Simulation summary

## Sc2Ru3Ni in R-3m
r²SCAN results
mean density of states in a window of roughly ±0.4 eV centred on E_F: 0.770 states/eV per atom

## Ag3Au4Sn2(100) surface in C2/m, no. 12, 4.4 Å thick film
PBEsol results
remark: doubtful
mean density of states in a window of roughly ±0.2 eV centred on E_F: 0.517 states/eV per atom

## Mg2O3Zn(001) surface in P4/nmm, no. 129, 12.7 Å thick film
HSE06 results
conduction band minimum below the vacuum level: 2.60 eV

## PtRu3Si4Y2 in P-4m2, no. 115, neutral vacancy on the silicon sublattice (next to 2 Pt, 2 Ru and 1 Si), 30-atom cell, chemical potentials of the pure elements
r²SCAN results
formation energy E_f: 3.33 eV